r²SCAN predicts that Zn2CdNi8Si13 (F-43m) has a magnetization M of 0.00 Bohr magnetons per atom.

r²SCAN gives Al2Ga2CuLi3Ge8N16 (Pm) a magnetization M of 0.00 Bohr magnetons per atom.

r²SCAN predicts that Pd6HfY (R-3m) has a magnetization M of 0.00 Bohr magnetons per atom.

r2SCAN+rVV10 predicts that Sn2Al3Ru8Ta3 (R-3m) has a magnetization M of 0.00 Bohr magnetons per atom.

PBEsol gives Al2MoO6 (P42/mnm) a magnetization M of 0.00 Bohr magnetons per atom.

r²SCAN gives SrTe2O7 (Imma) a magnetization M of 0.00 Bohr magnetons per atom.

r²SCAN gives SnSc2Th2SiC (C2/m) a magnetization M of 0.00 Bohr magnetons per atom.

r2SCAN+rVV10 predicts that NaTaTe2 (P21/m) has a magnetization M of 0.00 Bohr magnetons per atom.

r2SCANh gives antiperovskite Mg3SbN a magnetization M of 0.00 Bohr magnetons per atom.

r2SCAN+rVV10 predicts that Al2NiTi (P4/mmm) has a magnetization M of 0.00 Bohr magnetons per atom.

r²SCAN gives γ-lithium aluminate a magnetization M of 0.00 Bohr magnetons per atom.

r²SCAN gives Sr5NaGeSe5 (P2) a magnetization M of 0.00 Bohr magnetons per atom.